{"formula": "Sr2GaSi", "sg": "P21/m", "xc": "r2SCAN meta-GGA", "reflectance (450 nm) [%]": 43, "reflectance (550 nm) [%]": 40, "reflectance (633 nm) [%]": 45, "reflectance (650 nm) [%]": 43}
{"formula": "Y2Ag intermetallic", "sg": "No. 63", "xc": "r2SCAN meta-GGA", "reflectance (450 nm) [%]": 52, "reflectance (550 nm) [%]": 52, "reflectance (633 nm) [%]": 51, "reflectance (650 nm) [%]": 51}
{"formula": "NiLaAsN", "sg": "No. 129", "xc": "r2SCAN meta-GGA", "reflectance (450 nm) [%]": 36, "reflectance (550 nm) [%]": 31, "reflectance (633 nm) [%]": 29, "reflectance (650 nm) [%]": 28}
{"formula": "WAl6", "sg": "Cmcm", "xc": "r2SCAN meta-GGA", "reflectance (450 nm) [%]": 56, "reflectance (550 nm) [%]": 54, "reflectance (633 nm) [%]": 54, "reflectance (650 nm) [%]": 54}
{"formula": "La2Ni3Ga4Al intermetallic", "sg": "No. 115", "xc": "r2SCAN meta-GGA", "reflectance (450 nm) [%]": 48, "reflectance (550 nm) [%]": 49, "reflectance (633 nm) [%]": 55, "reflectance (650 nm) [%]": 56}
{"formula": "MnRh3Al2 intermetallic", "sg": "No. 123", "xc": "r2SCAN meta-GGA", "reflectance (450 nm) [%]": 46, "reflectance (550 nm) [%]": 53, "reflectance (633 nm) [%]": 56, "reflectance (650 nm) [%]": 56}
{"formula": "Zr2As", "sg": "I4/mmm", "xc": "r2SCAN meta-GGA", "reflectance (450 nm) [%]": 47, "reflectance (550 nm) [%]": 53, "reflectance (633 nm) [%]": 59, "reflectance (650 nm) [%]": 60}
{"formula": "scandium nickel phosphide (ScNi2P2)", "sg": "No. 129", "xc": "r2SCAN meta-GGA", "reflectance (450 nm) [%]": 53, "reflectance (550 nm) [%]": 57, "reflectance (633 nm) [%]": 54, "reflectance (650 nm) [%]": 53}
{"formula": "calcium zinc aluminum silicide (Ca3ZnAl3Si2)", "sg": "No. 189", "xc": "r2SCAN meta-GGA", "reflectance (450 nm) [%]": 57, "reflectance (550 nm) [%]": 59, "reflectance (633 nm) [%]": 60, "reflectance (650 nm) [%]": 60}
{"formula": "Nb6Mo intermetallic", "sg": "No. 12", "xc": "r2SCAN meta-GGA", "reflectance (450 nm) [%]": 59, "reflectance (550 nm) [%]": 57, "reflectance (633 nm) [%]": 59, "reflectance (650 nm) [%]": 60}
{"formula": "barium indium germanide (BaIn3Ge2)", "sg": "No. 12", "xc": "r2SCAN meta-GGA", "reflectance (450 nm) [%]": 61, "reflectance (550 nm) [%]": 60, "reflectance (633 nm) [%]": 59, "reflectance (650 nm) [%]": 59}
{"formula": "Sr2Mg3Cu2 intermetallic", "sg": "No. 12", "xc": "r2SCAN meta-GGA", "reflectance (450 nm) [%]": 64, "reflectance (550 nm) [%]": 70, "reflectance (633 nm) [%]": 70, "reflectance (650 nm) [%]": 70}
{"formula": "TiAl3 intermetallic", "sg": "No. 139", "xc": "r2SCAN meta-GGA", "reflectance (450 nm) [%]": 54, "reflectance (550 nm) [%]": 54, "reflectance (633 nm) [%]": 54, "reflectance (650 nm) [%]": 55}
{"formula": "indium bismuth antimonide (In12Bi3Sb)", "sg": "No. 123", "xc": "r2SCAN+rVV10", "reflectance (450 nm) [%]": 78, "reflectance (550 nm) [%]": 79, "reflectance (633 nm) [%]": 83, "reflectance (650 nm) [%]": 83}
{"formula": "BaAl2 intermetallic", "sg": "No. 74", "xc": "r2SCAN meta-GGA", "reflectance (450 nm) [%]": 61, "reflectance (550 nm) [%]": 57, "reflectance (633 nm) [%]": 56, "reflectance (650 nm) [%]": 56}
{"formula": "lanthanum palladium gold antimonide (La2Pd4AuSb3)", "sg": "No. 115", "xc": "r2SCAN meta-GGA", "reflectance (450 nm) [%]": 40, "reflectance (550 nm) [%]": 47, "reflectance (633 nm) [%]": 46, "reflectance (650 nm) [%]": 46}